Simulation summary

| Compound | Case | Functional | Remark | Eth (thermochemical, 0 K) [eV] |
|---|---|---|---|---|
| Cl⁻ production by DEA to gas-phase Si(SiCl3)Cl with Si(SiCl3) as the neutral fragment | - | r²SCAN-D4//ωB97X-D3(BJ) | not checked against measurements | 0.51 |
| gas-phase DI process e⁻ + InH(OH) → 2e⁻ + InH⁺ + OH | - | ωB97M-V//ωB97X-D3(BJ) | not checked against measurements | 10.43 |
| Co(CO)4⁺ formation from an isolated Co2(CO)8 molecule (e⁻ + Co2(CO)8 → Co(CO)4 + Co(CO)4⁺ + 2e⁻) | - | ωB97M-V//ωB97X-D3(BJ) | not checked against measurements; far from the other functionals; the double hybrid and the other functionals disagree; a ground state's spin is unsure | 7.60 |
| the gas-phase dissociative ionization e⁻ + Mo(EtCp)(CO)2(NO) → Mo(EtCp)(CO)2 + NO⁺ + 2 e⁻ | - | PBE0-D3(BJ)//ωB97X-D3(BJ) | not checked against measurements | 13.02 |
| gas-phase reaction e + TiCl2Br2 → TiClBr2 + Cl⁺ + 2e | - | ωB97M-V//ωB97X-D3(BJ) | not checked against measurements | 16.59 |
| O⁻ production by DEA to gas-phase ReOF3 with ReF3 as the neutral fragment | - | r²SCAN-D4//ωB97X-D3(BJ) | not checked against measurements | 5.04 |
| the gas-phase dissociative electron attachment e⁻ + MoCl4(NH2) → MoCl3(NH2) + Cl⁻ | - | ωB97M-V//ωB97X-D3(BJ) | not checked against measurements | -1.26 |
| the gas-phase dissociative electron attachment e⁻ + Si(O)MeCl → SiMeCl⁻ + O | - | r²SCAN-D4//ωB97X-D3(BJ) | not checked against measurements | 5.28 |
| the gas-phase dissociative ionization e⁻ + ZnCl(OPh) → Zn(OPh) + Cl⁺ + 2 e⁻ | - | PBE0-D3(BJ)//ωB97X-D3(BJ) | not checked against measurements | 17.35 |
| the gas-phase dissociative electron attachment e⁻ + Se(SiMe3) → Se⁻ + SiMe3 | - | r²SCAN-D4//ωB97X-D3(BJ) | not checked against measurements | 1.38 |
| gas-phase DI process e⁻ + SnH2(NH2)2 → 2e⁻ + SnH2(NH2)⁺ + NH2 | - | PBE0-D3(BJ)//ωB97X-D3(BJ) | not checked against measurements | 9.94 |
| gas-phase ion-pair formation e⁻ + Te(iPr)Cl → Te(iPr)⁺ + Cl⁻ + e⁻ | - | r²SCAN-D4//ωB97X-D3(BJ) | not checked against measurements | 7.15 |
| gas-phase dissociative ionization e⁻ + BH2Me → BHMe⁺ + H + 2 e⁻ | - | CCSD(T)//ωB97X-D3(BJ) | not checked against measurements | 11.41 |
| the gas-phase dissociative ionization e⁻ + CFClBrI → CFClBr + I⁺ + 2 e⁻ | - | r²SCAN-D4//ωB97X-D3(BJ) | - | 12.08 |
| the gas-phase ion-pair formation e⁻ + La(OH)3 → La(OH)2⁺ + OH⁻ + e⁻ | - | ωB97M-V//ωB97X-D3(BJ) | not checked against measurements | 8.42 |
| gas-phase dissociative ionization e⁻ + ZrCl3(acac) → ZrCl3 + acac⁺ (rearranged) + 2 e⁻ | acac: acetylacetonato | r²SCAN-D4//ωB97X-D3(BJ) | not checked against measurements | 13.53 |
| the gas-phase dissociative ionization e⁻ + LaCl3(PH3) → LaCl2(PH3) + Cl⁺ + 2 e⁻ | - | CCSD(T)//ωB97X-D3(BJ) | not checked against measurements | 18.38 |
| the gas-phase ion-pair formation e⁻ + CF3CF=CH2 → CF3⁻ + CH2=CF⁺ + e⁻ | parent molecule: 2,3,3,3-tetrafluoropropene | B2GP-PLYP-D3(BJ)//ωB97X-D3(BJ) | not checked against measurements | 11.61 |
| gas-phase dissociative electron attachment e⁻ + 1-C6H12 → CH3CH2CHCH2CHCH2 + H⁻ | parent molecule: 1-hexene | r²SCAN-D4//ωB97X-D3(BJ) | not checked against measurements | 3.29 |
| gas-phase negative ion formation via e⁻ + PtOBr2 → PtBr2⁻ + O | - | ωB97M-V//ωB97X-D3(BJ) | not checked against measurements; a ground state's spin is unsure | -1.29 |
| Br⁻ production by DEA to gas-phase SiFClBrI with SiFClI as the neutral fragment | - | ωB97M-V//ωB97X-D3(BJ) | not checked against measurements | 0.67 |
| the gas-phase dissociative ionization e⁻ + GaCl3(NCMe) → GaCl2(NCMe) + Cl⁺ + 2 e⁻ | NCMe: acetonitrile | ωB97M-V//ωB97X-D3(BJ) | not checked against measurements | 17.42 |
| gas-phase dissociative ionization e⁻ + BH2Et → BH2⁺ + C2H5 + 2 e⁻ | - | PBE0-D3(BJ)//ωB97X-D3(BJ) | not checked against measurements | 12.66 |
| gas-phase DI process e⁻ + RhO(OH) → 2e⁻ + RhO⁺ + OH | - | CCSD(T)//ωB97X-D3(BJ) | not checked against measurements; some of this molecule's thresholds have a large triples correction | 11.88 |